rev-vdW-DF2 gives an ordered monolayer of the thiol C11H24OS (R-SH → RS* + ½ H2, R = 11-hydroxyundecyl) on clean Rh(111) single-crystal surface (4.6 molecules per nm², 2 per cell) (remark: this kind of calculation missed its lab check; such changes were mostly too negative) a change in work function on coating of -2.34 eV. rev-vdW-DF2 predicts that an ordered monolayer of the phosphonic acid C10H6F17O3P (R-PO(OH)2 → RPO3H* + ½ H2, R = 1H,1H,2H,2H-perfluorodecyl) on bare θ-TaN(0001), ending in Ta (remark: this kind of calculation missed its lab check; at one density or more, a head's P has sunk onto the metal, so it's no plain phosphonate; at one density or more, a packing that reacted further is lower, so the layer may not last; at one density or more, a proton has passed between the heads, so the equation gives their average form) has a packing density with the lowest energy per molecule (out of 2.69, 3.36 and 3.84) of 3.84 molecules/nm². optB86b-vdW on r2SCAN geometries predicts that carbon-site gold in HfC (Fm-3m) (rich limits set by the pure elements or spontaneous vacancies, ignoring other compounds) (remark: not checked against measurements) has a solution energy (Hf-rich, Au from bulk Au) of 3.03 eV and a solution energy (C-rich, Au from bulk Au) of 4.44 eV. r2SCAN gives wurtzite AlN co-doped with Mg (16.7% of cation sites) and Hf (16.7% of cation sites) ((0001) film at +2% biaxial strain, one quasi-random Al32Mg8Hf8N48 cell) (remark: the same calculation in HSE06 missed its lab check) a calculated band gap (counting any defect levels) of 2.52 eV. rev-vdW-DF2 predicts that the bond-breaking step that turns adsorbed RuH(PF3)4 into adsorbed Ru(PF3)4 plus hydrogen adatom on Al/Ru-terminated RuAl(110) (remark: this method puts whole depositions too far uphill) has a reaction energy (each species adsorbed separately) of -0.45 eV. HSE06 gives interstitial H in amorphous In-Ga oxide (In:Ga = 1:5) (180-atom sample no. 1, Fermi level at the conduction band minimum, against ½H2) (remark: a learned potential made the glass; not checked against measurements; includes a lasting rearrangement of the glass) a formation energy at the most stable site (charge -1, as a hydroxyl beside two trapped electrons) of 0.36 eV. RPBE gives Sn substituting for Si at the coincidence interface of Si-terminated CoSi2(111) with Ru(0001) (one solute atom per 0.86 nm², matched at 7:13 surface cells, rotated by 5.2°, Ru strained by 2% and 2%) (remark: not checked against measurements; an idealized interface, with no sites tried inside the Ru) a segregation energy from a substitutional site in bulk CoSi2 (negative if bound) (most stable site) of -0.55 eV. LAK on r2SCAN geometries predicts that an O atom (bonded to 1 Ga and 3 Zn; 2.45 Å from the defect) at an O vacancy (charge +2; the missing O was bonded to 1 Ga and 2 Zn; nearest metals Ga at 2.4 Å, Zn at 2.7 Å, Zn at 2.7 Å, Zn at 2.7 Å and Zn at 2.8 Å) in a-Ga-Zn-O (cation ratio Ga:Zn = 1:5) (remark: such values missed their lab check; a learned potential made the glass) has a quadrupole coupling C_Q of ¹⁷O of -2.68 MHz. HSE06 on r2SCAN geometries predicts that an O atom (bonded to 3 Zn; to 4 Zn without the defect; 2.51 Å from the defect) at interstitial H (charge +1; as a hydroxyl; nearest metals Zn at 2.4 Å, Zn at 2.4 Å, Zn at 2.6 Å, Zn at 2.6 Å and In at 2.7 Å) in amorphous In-Zn oxide (In:Zn = 1:5) (remark: such values missed their lab check; a learned potential made the glass) has a quadrupole coupling C_Q of ¹⁷O of 3.39 MHz. rev-vdW-DF2 predicts that SiH3* on Si-terminated RhSi(011) (MnP prototype, b < a < c) at a preadsorbed Si coverage of 12.6 nm⁻² (1.58 nm² cell) (remark: this method missed its lab check on clean surfaces; the search may have missed a lower arrangement of the layer) has a formation energy (against SiH4(g) and H2(g)) of -0.66 eV. HSE06 predicts that O-vacancy defect in amorphous InGaZnO4 (mean over 3 sites with 1 In + 1 Ga + 2 Zn around the O site, Fermi level at the conduction band minimum, against ½O2) (remark: a learned potential made the glass; not checked against measurements) has a formation energy (charge +2) of 2.91 eV. LDA predicts that rutile TiO2 with 4 interstitial H and 1 Ti vacancy in 16 formula units (lowest arrangement found, stress-free, space group P1, the ideal rutile cell's axes a ≤ b) (remark: not checked against measurements; the rutile cell can't hold a distortion that may lower it; the cell is polar, so this may be a frozen ferroelectric's response; undoped rutile TiO2 comes out much too soft; includes local shifts around the defects) has an ionic polarization from formal charges of 5.9 μC/cm². r2SCAN with semicore states predicts that an In atom (bonded to 5 O at 2.08 to 2.25 Å) in a-In-Zn-O (cation ratio In:Zn = 1:1) (defect-free, quenched sample 5) (remark: such values missed their lab check, which had only other elements; a learned potential made the glass) has a quadrupole coupling C_Q of ¹¹⁵In of -266 MHz. ωB97M-V//r2SCAN+rVV10 predicts that the reaction Cu(NMe3)2* + Cl* → Cu vacancy + CuCl(NMe3)2(g) at a top Cu atom (originally bonded to 3 Cl) on (110) CuCl surface (1.60 nm² cell) (remark: not checked against measurements; the whole slab distorted, so it may not be the real surface) has a desorption energy of the etch product of 2.23 eV. r2SCAN gives Br at a vacancy trap on the Mo sublattice of Mo3Si (Pm-3n) (Br next to 6 Mo and 3 Si) a shortest Br-Mo distance of 2.46 Å, a shortest Br-Si distance of 2.56 Å and a distance of Br from the nearest ideal Mo site (a vacated one) of 0.60 Å. HSE06-D3(BJ)//r2SCAN+rVV10 gives the reaction O-Mg(C5H5)* + H2 → O-MgH* + CpH (co-reactant's ligand exchange; following O-H* + MgCp2 → O-Mg(C5H5)* + CpH; the grafted Mg is bonded to one O and one OH of the surface) on α-cristobalite SiO2(101) surface with 4.9 single silanol groups/nm² (1.63 nm² cell) a lowest unoccupied level of the slab (after the step, with any gaseous product gone, relative to vacuum) of -1.48 eV.